First-principles data

We ran Stillinger-Weber (force field) on Hg4STe3 in P-43m (-1.5% biaxial strain in the (001) plane) and found that its cell volume per atom is 31.0 Å^3/atom.
We ran SevenNet-l3i5 (machine-learned potential) on Co5Ni3Ag2 in Amm2 and found that its bulk modulus B is 162 GPa.